Computed values

Ta₆Nb [R3̄], neutral niobium-site vacancy (V_Nb), tantalum-rich, 35 atoms/cell / GGA-PBEsol / formation energy: 3.16 eV
Y₈SnSb₃Te₄ [R3̄m], neutral antimony-site vacancy (V_Sb), 32-atom supercell, elemental reference states / PET-OMAD-S (machine-learned potential) / formation energy: 3.46 eV
La₂Ni₂AsP [P6̄m2], neutral nickel-site vacancy (V_Ni) (next to 3 P), 24-atom supercell, elemental reference states / PET-OMat-S (machine-learned potential) / formation energy: 0.79 eV
ZrNb₄CrC₆ [P2/m], neutral niobium-site vacancy (V_Nb) (site 2 of 2), 24-atom supercell, elemental reference states / MACE-MPA-0 (machine-learned potential) (remark: not the ground state) / formation energy: 5.55 eV